r2SCAN meta-GGA gives NdNiSb2(101) surface (P4/nmm) (remark: on (101), C next to Nd, Ni and Sb, O to Nd) a CO dissociation barrier starting from the gas-phase molecule at the r2SCAN level of 0.25 eV, a dissociation barrier of adsorbed CO (r2SCAN) of 1.96 eV and an E_TS(CO dissociation, r²SCAN) of 0.25 eV.